Computed values

formula & symmetry & theory & remark & result \\
\hline
C5H11NO & P21/c & r2SCAN+rVV10 & - & number of 2p electrons per nitrogen atom in filled states 4.2; occupied N 2p band center relative to the valence band maximum -4.57 eV \\
rhombohedral Cm₆WO₁₂ & R3̄ & r2SCAN meta-GGA & - & volume 14.8 Å³ per atom \\
orthorhombic Pt₂SnBi & Pmmn & r2SCAN meta-GGA & - & L* 85; CIELAB a* (+ red, − green) 0.00; colour coordinate b* 7; C*ab 7 \\
hexagonal Sc₃CoSn & P6₃/mmc & r2SCAN meta-GGA & - & small-sphere absorption in water over the 400–700 nm range 12 μm²/μm³; small-sphere absorption in water over the 700–1350 nm range 4.5 μm²/μm³ \\
orthorhombic Nb₃Cr₈Si₈ & Pnma & r2SCAN meta-GGA & - & volume 13.3 Å³ per atom \\
Ho₂MgSe₄ spinel & - & HSE06 hybrid DFT & 4f levels left out & calculated bandgap energy 2.14 eV \\
tetragonal RhAg₃Zn₄ & P4/mmm & r2SCAN meta-GGA & - & ε′(633 nm) -14; imaginary relative permittivity (2nk) at 633 nm 9.8 \\
monoclinic Ag₃SnBr₂F₆ & C2/m & r2SCAN meta-GGA & - & ⟨q_Bader⟩(Ag) 0.78 e; ⟨q_Bader⟩(Sn) 2.82 e; ⟨q_Bader⟩(Br) -0.32 e; ⟨q_Bader⟩(F) -0.75 e \\